Calculated properties

According to DFT-PBEsol, phosphorus at the carbon position in CNTi2 (space group P4/mmm, no. 123) (1 in 8) has a lattice parameter a of 3.036 Å, a c of 4.296 Å, an average distance from the impurity site to the 6 nearest atoms of 2.278 Å and a ΔV/V (per-atom volumes) of 3.318 %.
At the PBE+D3(BJ) level, a 2D form of PtS2Se2Zr (space group Pm, no. 6) (1 layer) shows a cleavage energy of 0.5 J/m2.
According to DFT-PBE, the (110) surface of FeCo2Pt (space group Pmmm) (8.4 Å film) has a magnetic moment per atom of 1.7 μB per atom.
At the PBE+D3(BJ) level, a 2D form of SbScSeTe2 (space group R3m, no. 160) (1 layer) shows a mean nearest-neighbor separation of 2.845 Å, a thickness t measured between outermost atomic centres of 6.921 Å and a lattice parameter a of 4.099 Å.
At the DFT-PBEsol level, LaNdO7Zr2 (space group Imma, no. 74) shows a maximum spin magnetic moment on a single atom of 2.830 μB and an energy relative to the composition-weighted average of Nd2Zr2O7 and La2Zr2O7 in their Fd-3m forms of 1.519 meV atom⁻¹.
At the DFT-r2SCAN level, the (100) surface of CaPd2As2 (space group I4/mmm) (4.3 Å film) shows a work function of 4.2 eV.
At the DFT-PBE level, ordered Sn0.5Si0.5O2 (space group C2, no. 5) shows a V/N of 18 Å3/atom.
At the HSE06@PBE level, corundum-type indium oxide(0001) surface (4.9 Å film) shows an ionization potential of 6.7 eV. In the lab, In2O3 (Ia-3) shows an ionisation energy of 8.15 eV.
At the DFT-PBEsol level, the (100) surface of tetragonal BaNi2As2 (space group I4/mmm) (8.2 Å film) shows a work function of 3.7 eV.
At the DFT-PBE level, ordered Sn0.6Ge0.4(100) surface (space group P4/mbm, no. 127) (4.0 Å film) shows a surface formation energy of 0.3 J/m2.
At the DFT (LDA) level, the neutral oxygen self-interstitial in rutile-type zirconia (space group P4_2/mnm, no. 136) (24-atom cell, O-rich) (remark: doubtful: it includes the strain energy of another functional's geometry) shows a defect formation energy of 0.7 eV.
At the DFT (LDA) level, CrB-type calcium monosilicide(001) surface (3.9 Å film) shows a work function of 3.0 eV.